compound; system; theory; remark; result
V_N near the interface of coherently strained Al0.5Ga0.5N on GaN(0001); 1.0 Å into the Al0.5Ga0.5N from interface 1, the Ga face, (0001), of GaN against Al0.5Ga0.5N, at a site bonded to 1 Al + 3 Ga; HSE06; "one site in one model; this method missed its lab check"; "effective correlation energy U (charge +2) -0.07 eV; effective correlation energy U (charge +1) 2.72 eV; effective correlation energy U (charge 0) 0.15 eV"
α-quartz silica; point defect Pt_Si, charge +1, spin 1/2, about C2 symmetry, nucleus: Si with 4 O at 1.59 to 1.68 Å, 3.13 Å from the atom with the most spin, mean of 2 alike; HSE06; "the ground state is unsure; the isotropic part lacks core polarization"; "principal ²⁹Si hyperfine value (smallest in size) 1.60 MHz; principal ²⁹Si hyperfine value (middle in size) 2.20 MHz; principal ²⁹Si hyperfine value (largest in size) 2.49 MHz"
amorphous InGaZnO4 capped with amorphous SiO2; "Zn atom (bonded to 5 O at 1.98 to 2.30 Å; 2.7 Å from the defect's centre; 0.2 Å into the amorphous InGaZnO4 from the interface) at an O vacancy with added F (charge +1; 2.1 Å into the amorphous SiO2 from the interface) in a stack"; HSE06 ΔSCF; "atoms' shifts narrowly missed their lab check; one small model of the interface; includes a wider rearrangement of the stack; atoms move off their sites"; core-level Zn 2p binding-energy shift (relative to the same atom without the defect) 0.61 eV
amorphous phase of In-Ga-Zn-O with 1:3:2 cation stoichiometry; "O atom (bonded to 2 Ga and 2 Zn; 2.77 Å from the defect) at an O vacancy holding one H (charge +1; as H on metal; the missing O was bonded to 1 In, 1 Ga and 1 Zn; nearest metals Zn at 1.7 Å, Ga at 2.0 Å, In at 2.6 Å, Ga at 3.1 Å and Ga at 3.2 Å)"; HSE06 on r²SCAN geometries; "such values missed their lab check; a learned potential made the glass"; quadrupole coupling C_Q of ¹⁷O -2.09 MHz
the aqueous cleavage of the Si-N bond of Si(NH2)2F-NHSiH3 (a cluster model of silicon nitride) by water (helped by H2SO4); 3 further explicit waters, etchant at 1 mol/L, its parts already together, associative path; LC-ωPBE-D3(BJ)/SMD//B3LYP-D4; "this method missed its lab check; in ωB97M-V/SMD it lies below a neighboring minimum, so is no barrier from that side"; "Gibbs energy of the first transition state relative to the separated reactants (Si-O forms, 25 °C) -0.7 kJ/mol; Gibbs energy of the fourth transition state relative to the separated reactants (H transfer, 25 °C) -80.0 kJ/mol; Gibbs energy of the eighth transition state relative to the separated reactants (H transfer, 25 °C) -111.6 kJ/mol"
O-site vacancy in amorphous quaternary In–Ga–Zn–O, In:Ga:Zn = 2:1:3; mean over samples; HSE06 + transition-state theory with r²SCAN prefactors; "a learned potential made the glass; not checked against measurements"; "log10 of the defect's diffusivity in cm²/s (charge +2, at 100 °C) -20.1; log10 of the defect's diffusivity in cm²/s (charge +2, at 200 °C) -16.1; log10 of the defect's diffusivity in cm²/s (charge +2, at 300 °C) -13.5; log10 of the defect's diffusivity in cm²/s (charge +2, at 400 °C) -11.7"
the gas-phase dissociation SOCl⁺ → SCl⁺ + O; -; ωB97M-V//ωB97X-D3(BJ); not checked against measurements; dissociation energy at 0 K 4.85 eV
reaction CH2C(C)CH2* → CH2C(C)CH* + H* on Al-terminated RuAl(100) precovered with 1.9 tmm per nm²; 1.07 nm² cell, tmm: trimethylenemethane; optB88-vdW//rev-vdW-DF2; the same calculation in rev-vdW-DF2 missed its lab check on clean surfaces' barriers; "activation barrier from the adsorbed reactant 1.88 eV; reverse activation barrier from the separately adsorbed products 0.53 eV; energy of the transition state less that on the clean surface, both relative to the gas 0.00 eV"
the gas-phase ion-pair formation e⁻ + ClNO2 → NO2⁺ + Cl⁻ + e⁻; -; ωB97M-V//ωB97X-D3(BJ); not checked against measurements; thermochemical threshold energy at 0 K 7.52 eV
gas-phase ion-pair formation e⁻ + iPr-fmd → (CH3)2CHNCNCH(CH3)2⁺ + H⁻ + e⁻; parent molecule: the neutral radical of the N,N'-diisopropylformamidinato ligand; CCSD(T)//ωB97X-D3(BJ); not checked against measurements; thermochemical threshold energy at 0 K 9.16 eV
COH(ads) → OH(ads) + C(ads) on mixed-terminated (Si/Ti) Ti5Si3(0001); -; rev-vdW-DF2; "this method missed its lab check; the program warned about an electronic state"; activation barrier from the adsorbed reactant 0.47 eV
gaseous SiH2; name: silylene; B2GP-PLYP-D3(BJ)//ωB97X-D3(BJ); -; "vertical ionization energy 9.33 eV; adiabatic ionization energy 8.90 eV; adiabatic electron affinity 1.03 eV"
layered hexagonal (held flat) Al0.75Sc0.25N with Mg on 2.08% of the cation sites and O on 2.08% of the anion sites; stress-free, one quasi-random Al35Sc12MgN47O cell; r²SCAN+rVV10; -; "effective coordination number of N 4.6; mean bond length of N 1.996 Å; effective coordination number of O 4.4; mean bond length of O 2.034 Å"
amorphous phase of In-Ga-Zn-O with 1:1:2 cation stoichiometry; "Zn atom (neighbours O at 1.81, 1.89 and 1.91 Å; nearest metal In at 2.99 Å; 3.75 Å from the defect) at an O vacancy holding one H (charge 0; as H on metal; the missing O was bonded to 3 In and 1 Zn; nearest metals Zn at 1.9 Å, In at 2.2 Å, In at 2.8 Å, In at 3.4 Å and Zn at 3.8 Å)"; LAK on r²SCAN geometries; "not checked against measurements; a learned potential made the glass; the isotropic part lacks core polarization; this form is never the stable one in HSE06"; "isotropic ⁶⁷Zn hyperfine coupling -25.5 MHz; principal ⁶⁷Zn hyperfine value (smallest in size) -21.3 MHz; principal ⁶⁷Zn hyperfine value (middle in size) -25.6 MHz; principal ⁶⁷Zn hyperfine value (largest in size) -29.6 MHz"
gas-phase reaction Ni(MeCp)2 + H2O → Ni(MeCp)(OH) + MeCpH; -; ωB97M(2)//PBE0-D3(BJ); not checked against measurements; reaction enthalpy at 298 K 124.2 kJ/mol
gas-phase reaction GeH3I → GeH2I + H; -; a collision-limit estimate on PBE0-D3(BJ); not checked against measurements; "log10 of an upper bound on the high-pressure rate constant in s⁻¹ (200 °C) -18.7; log10 of an upper bound on the high-pressure rate constant in s⁻¹ (300 °C) -12.4; log10 of an upper bound on the high-pressure rate constant in s⁻¹ (400 °C) -8.0"